O vacancy near the interface of monoclinic HfO2(001) on amorphous SiO2, 0.6 Å into the amorphous SiO2 from interface 2, at a site bonded to 1 Hf + 1 Si; HSE06 (remark: one site in one model; a metastable level; not converged with the cell's size; this method missed its lab check); thermodynamic transition level ε(+2/+1) referenced to the valence band maximum of monoclinic HfO2 4.05 eV; thermodynamic transition level (+2/+1) below the monoclinic HfO2 CBM 1.63 eV; E(+2/+1) − EV, with EV of amorphous SiO2 4.66 eV; EC − Et (+2/+1, a-SiO2) 2.81 eV